Calculated properties

crystal	system	theory	remark	result
bare Ir(111)	ordered monolayer of the phosphonic acid C6H7O3P (R-PO(OH)2 → RPO3* + H2, R = phenyl)	BEEF-vdW on rev-vdW-DF2 geometries	not checked against measurements; a thicker slab probably binds a little more strongly; a small difference, which magnifies errors	differential reaction energy per molecule from 3.93 to 4.49 molecules/nm² (negative = favorable) 0.0 eV; differential reaction energy per molecule from 4.49 to 5.24 molecules/nm² (negative = favorable) 0.2 eV
bare Co(0001)	ordered monolayer of the phosphonic acid C12H11O3P (R-PO(OH)2 → RPO3H* + ½ H2, R = biphenyl-4-yl)	r2SCAN+rVV10 on rev-vdW-DF2 geometries	not checked against measurements; a small difference, which magnifies errors	differential reaction energy per molecule from 3.17 to 3.81 molecules/nm² (negative = favorable) -1.8 eV; differential reaction energy per molecule from 3.81 to 4.76 molecules/nm² (negative = favorable) -2.3 eV
clean aluminum (111) surface	ordered monolayer of the thiol C10H5F17S (R-SH → RS* + ½ H2, R = 1H,1H,2H,2H-perfluorodecyl)	r2SCAN+rVV10 on rev-vdW-DF2 geometries	not checked against measurements; a thicker slab binds a little more weakly; a small difference, which magnifies errors	differential reaction energy per molecule from 2.42 to 2.90 molecules/nm² (negative = favorable) -1.7 eV; differential reaction energy per molecule from 2.90 to 3.63 molecules/nm² (negative = favorable) -2.2 eV
hydroxylated wurtzite ZnO(0001), with 5.6 bridging OH per nm²	ordered monolayer of the aminosilane C12H29NSi (O-H* + R-SiMe2(NMe2) → O-SiMe2R* + HNMe2, R = octyl)	rev-vdW-DF2	not checked against measurements; the polar slab has an unscreened field; a small difference, which magnifies errors	differential reaction energy per molecule from 2.22 to 2.77 molecules/nm² (negative = favorable) -1.3 eV
clean silver (111) surface	ordered monolayer of the phosphonic acid C12H27O3P (R-PO(OH)2 → RPO3* + H2, R = dodecyl)	rev-vdW-DF2	not checked against measurements; a small difference, which magnifies errors	differential reaction energy per molecule from 3.47 to 3.97 molecules/nm² (negative = favorable) 0.6 eV; differential reaction energy per molecule from 3.97 to 4.63 molecules/nm² (negative = favorable) 0.3 eV
bare rutile TiO2(110)	ordered monolayer of the thiol C12H23F3S (R-SH → RS* + H*, R = 12,12,12-trifluorododecyl, H* on a surface anion)	optB88-vdW on rev-vdW-DF2 geometries	not checked against measurements; sensitive to the slab's thickness; a small difference, which magnifies errors	differential reaction energy per molecule from 2.61 to 3.49 molecules/nm² (negative = favorable) -1.7 eV
clean GaN(10-10) surface	ordered monolayer of the thiol C6H5F9S (R-SH → RS* + H*, R = 1H,1H,2H,2H-perfluorohexyl, H* on a surface anion)	rev-vdW-DF2	not checked against measurements; a small difference, which magnifies errors	differential reaction energy per molecule from 2.03 to 2.43 molecules/nm² (negative = favorable) -2.8 eV; differential reaction energy per molecule from 2.43 to 3.04 molecules/nm² (negative = favorable) -3.2 eV
clean MgO(100) surface	ordered monolayer of the phosphonic acid C8H19O3P (R-PO(OH)2 → RPO3H* + H*, R = octyl, H* on a surface anion)	rev-vdW-DF2	not checked against measurements; a small difference, which magnifies errors	differential reaction energy per molecule from 3.25 to 3.79 molecules/nm² (negative = favorable) -2.6 eV
bare monoclinic HfO2(-111)	ordered monolayer of the phosphonic acid C7H9O3P (R-PO(OH)2 → RPO3H* + H*, R = benzyl, H* on a surface anion)	rev-vdW-DF2	not checked against measurements; a small difference, which magnifies errors; at one density or more, a proton has passed between the heads, so the equation gives their average form; at one density or more, protons moved, so the layer isn't quite the equation's product	differential reaction energy per molecule from 2.29 to 4.58 molecules/nm² (negative = favorable) -1.8 eV
clean niobium (110) surface	ordered monolayer of the phosphonic acid C6H7O3P (R-PO(OH)2 → RPO3H* + ½ H2, R = phenyl)	r2SCAN+rVV10 on rev-vdW-DF2 geometries	not checked against measurements; a small difference, which magnifies errors; at one density or more, a ring has leant over, and binds through its carbons; at one density or more, a proton has passed between the heads, so the equation gives their average form	differential reaction energy per molecule from 3.72 to 4.34 molecules/nm² (negative = favorable) -0.6 eV
clean platinum (111) surface	ordered monolayer of the sulfonic acid C10H5F17O3S (R-SO3H → RSO3* + ½ H2, R = 1H,1H,2H,2H-perfluorodecyl)	BEEF-vdW on rev-vdW-DF2 geometries	not checked against measurements; a small difference, which magnifies errors	differential reaction energy per molecule from 2.50 to 3.00 molecules/nm² (negative = favorable) -0.6 eV